DFT results

When a freestanding NW (wire axis ∥ [100], D = 0.44 nm) of orthorhombic IrSi [Pnma] (6 atoms per repeat, as Ir3Si3) is calculated with RPBE on rescaled r2SCAN geometries (remark: this method missed its lab check on elements' work functions; partly reconstructed from the ideal cut; counted from a Fermi level inside its gap), the work function is 4.46 eV.
When the coherent Zn/TiC(100) film-substrate system, with Zn strained to the bare substrate (3 monolayers) is calculated with r2SCAN+rVV10, the work function Φ is 3.60 eV, the shortest adlayer–C(substrate) interatomic distance, first adlayer is 2.00 Å, the average Bader charge of the first-layer atoms is 0.17 e and the magnitude of the Hirshfeld spin moment per top-layer atom is 0.00 μB.
We ran rev-vdW-DF2//r2SCAN+rVV10 on initially bare Pd(110), after adsorbing 2.3 Cl per nm² (0.86 nm² cell) (remark: its electronic state is in doubt; r2SCAN+rVV10 missed its lab check on level shifts; r2SCAN+rVV10's magnetism here may be an artefact) and found that its work function Φ is 5.63 eV and its ΔWF vs. unmodified surface is 0.59 eV.
We ran rev-vdW-DF2 on an adsorbed Cp layer on the Al-terminated Al3Ti(110) surface (1.4 nm² cell) (remark: the surface itself rearranges; a forced packing, past saturation) and found that its Φ at 6.4 adsorbates per nm² is 4.10 eV.
We ran RPBE on rescaled r2SCAN geometries on a free-standing 0.94 nm thick (111) film of Al3Sc [Pm-3m] (4 atomic layers) (remark: this method missed its lab check on elements' work functions) and found that its work function is 4.18 eV.
We ran PBEsol on rescaled r2SCAN geometries on a free-standing 1.84 nm thick (111) film of CoSi2 [Fm-3m] (18 atomic layers, both faces Si-terminated and cut 0.77 Å above the next Co layer, with 8.2 O atoms/nm² adsorbed in an ordered layer on the top face) (remark: this method missed its lab check on elements' work functions) and found that its (Φ_top + Φ_bottom)/2 is 6.03 eV.
When pseudomorphic Mo/Au(100) (1 monolayer) is calculated with r2SCAN+rVV10, the work function Φ is 4.98 eV, the shortest adlayer–Au(substrate) interatomic distance, first adlayer is 2.79 Å, the average Bader charge of the first-layer atoms is 0.43 e, the magnitude of the Hirshfeld spin moment per top-layer atom is 0.26 μB and the first moment of the top layer's d-projected DOS relative to E_F is -0.22 eV.
We ran rev-vdW-DF2//r2SCAN+rVV10 on the Pt(110) surface carrying 9.2 adsorbed chlorine atoms per nm², with no termination before adsorption (0.87 nm² cell) (remark: its electronic state is in doubt; r2SCAN+rVV10 missed its lab check on level shifts; r2SCAN+rVV10's magnetism here may be an artefact) and found that its work function Φ is 6.59 eV and its ΔWF vs. unmodified surface is 1.02 eV.
When atomic P adlayer on Ir(111) (1.03 nm² cell) is calculated with rev-vdW-DF2, the Φ at 13.6 adsorbates per nm² is 5.03 eV, the layer-averaged Bader charge of the adsorbates at a surface density of 13.6 nm⁻² is 0.14 e, the Φ at 15.5 adsorbates per nm² is 4.83 eV, the layer-averaged Bader charge of the adsorbates at a surface density of 15.5 nm⁻² is 0.10 e, the Φ at 17.4 adsorbates per nm² is 4.46 eV and the layer-averaged Bader charge of the adsorbates at a surface density of 17.4 nm⁻² is 0.08 e.
When the Cu(111) surface carrying 9.1 adsorbed sulfur atoms per nm², with no termination before adsorption (0.66 nm² cell) is calculated with r2SCAN+rVV10 (remark: a rebuilt layer, which a real surface needn't reach; this method missed its lab check on level shifts), the work function Φ is 5.52 eV and the ΔWF vs. unmodified surface is 0.58 eV.
When an adlayer of SiF on Co/Si-terminated CoSi(100) (1.17 nm² cell) is calculated with rev-vdW-DF2, the Φ at 6.8 adsorbates per nm² is 6.04 eV, the layer-averaged Bader charge of the adsorbates at a surface density of 6.8 nm⁻² is 0.18 e, the Φ at 8.5 adsorbates per nm² is 6.25 eV, the layer-averaged Bader charge of the adsorbates at a surface density of 8.5 nm⁻² is 0.17 e, the Φ at 10.2 adsorbates per nm² is 6.35 eV and the layer-averaged Bader charge of the adsorbates at a surface density of 10.2 nm⁻² is 0.17 e.
We ran rev-vdW-DF2 on surface-bound NH2 on the Al-terminated (001) plane of theta-phase CuAl2 (1.46 nm² cell) (remark: the surface itself rearranges; at best metastable in rev-vdW-DF2; may be far too high, as forms that rebuild the surface were set aside) and found that its Φ at 14.4 adsorbates per nm² is 2.31 eV.
When one Cr atom on suspended graphene containing a single C vacancy (where it lands, in a periodic sheet of 71 atoms) is calculated with r2SCAN+rVV10, the work function on the side with the atom is 3.78 eV.
We ran r2SCAN+rVV10 on an inhibitor layer of butanethiol (bound by BuSH → C4H9S* + ½ H2) on O-precovered Mo(110) (θ = 0.5 ML, threefold hollows, 2×1 structure) (1.82 nm² cell, 0.6 molecules per nm²) and found that its work function Φ is 4.67 eV.
We ran rev-vdW-DF2 on atomic Zn adlayer on Rh(111) (1.01 nm² cell) (remark: lies above a mixture of thinner and denser layers in rev-vdW-DF2) and found that its Φ at 4.0 adsorbates per nm² is 4.60 eV, its layer-averaged Bader charge of the adsorbates at a surface density of 4.0 nm⁻² is 0.23 e, its Φ at 6.0 adsorbates per nm² is 4.43 eV, its layer-averaged Bader charge of the adsorbates at a surface density of 6.0 nm⁻² is 0.22 e, its Φ at 7.9 adsorbates per nm² is 4.55 eV and its layer-averaged Bader charge of the adsorbates at a surface density of 7.9 nm⁻² is 0.19 e.
When a freestanding 1.12-nm-thick (10-10)-oriented thin film of hexagonal MoP [P-6m2] (8 atomic layers, unlike faces with the top one P-terminated, with 9.7 F atoms/nm² adsorbed in an ordered layer on the top face) is calculated with r2SCAN (remark: this method missed its lab check on elements' work functions), the (Φ_top + Φ_bottom)/2 is 5.05 eV.
We ran RPBE on rescaled r2SCAN geometries on a freestanding NW (wire axis ∥ [111], D = 0.57 nm) of cubic Nb [Im-3m] (4 atoms per repeat) (remark: this method missed its lab check on elements' work functions) and found that its work function is 3.62 eV.
We ran rev-vdW-DF2 on an adlayer of CHC on Sc/Si-terminated ScSi(010) (axes c < a < b) (1.16 nm² cell) (remark: the surface itself rearranges; at best metastable in rev-vdW-DF2) and found that its Φ at 9.5 adsorbates per nm² is 4.08 eV and its layer-averaged Bader charge of the adsorbates at a surface density of 9.5 nm⁻² is -1.31 e.
When pseudomorphic Ta/Pt(100) (3 monolayers) is calculated with r2SCAN+rVV10 (remark: the program warned about an electronic state), the work function Φ is 4.99 eV, the shortest adlayer–Pt(substrate) interatomic distance, first adlayer is 2.79 Å, the average Bader charge of the first-layer atoms is 0.63 e, the magnitude of the Hirshfeld spin moment per top-layer atom is 0.00 μB and the first moment of the top layer's d-projected DOS relative to E_F is 1.08 eV.
When the Ru(0001) surface carrying 11.9 adsorbed hydrogen atoms per nm², with no termination before adsorption (0.76 nm² cell) is calculated with r2SCAN+rVV10 (remark: this method missed its lab check on level shifts), the work function Φ is 5.12 eV and the ΔWF vs. unmodified surface is 0.04 eV.
When the Au(100) surface carrying 3.0 adsorbed bromine atoms per nm², with no termination before adsorption (1.34 nm² cell) is calculated with rev-vdW-DF2//r2SCAN+rVV10 (remark: r2SCAN+rVV10 missed its lab check on level shifts), the work function Φ is 5.66 eV and the ΔWF vs. unmodified surface is 0.35 eV.
When the coherent Mo/ZrN(100) film-substrate system, with Mo strained to the bare substrate (2 monolayers) is calculated with r2SCAN+rVV10, the work function Φ is 3.97 eV, the shortest adlayer–N(substrate) interatomic distance, first adlayer is 2.15 Å, the average Bader charge of the first-layer atoms is 0.03 e, the magnitude of the Hirshfeld spin moment per top-layer atom is 0.64 μB and the first moment of the top layer's d-projected DOS relative to E_F is -0.01 eV.
When a free-standing 0.48 nm thick (100) film of W [Im-3m] (3 atomic layers) is calculated with r2SCAN (remark: this method missed its lab check on elements' work functions; magnetic here, unlike the bulk, perhaps spuriously), the work function is 4.07 eV.
When a freestanding 1.19-nm-thick (001)-oriented thin film of orthorhombic PtSi [Pnma] (16 atomic layers, both faces Si-terminated and cut 0.66 Å above the next Pt layer) is calculated with PBEsol on rescaled r2SCAN geometries (remark: this method missed its lab check on elements' work functions), the work function is 4.77 eV.